Computed values

With LDA, we obtain for Au₈TeS₃Se₄ [P3m1] a volume of 23.5 Å³/atom. Calculations on Ta2MoC3 [C2/m] (+1.5% uniaxial strain along [001]) with PBEsol yield a volume of 10.8 Å³/atom. With PET-MAD-S 1.6 (machine-learned potential), we obtain for SnPb₂C₃ [Imm2] a volume of 17.8 Å³/atom. With PBE+D3(BJ), we obtain for HfPtS₄ [P2/m] (+0.75% (100) biaxial strain) a volume of 19.9 Å³/atom.